Simulation summary

We ran r2SCAN meta-GGA on an O atom (bonded to 2 In and 1 Zn at 1.97 to 2.09 Å) in amorphous InGaZnO4 of low density (5.53 g/cm³) (defect-free, quenched sample 7) (remark: such values missed their lab check; a learned potential made the glass) and found that its ¹⁷O QCC (C_Q) is 4.98 MHz and its quadrupole asymmetry parameter η is 0.37.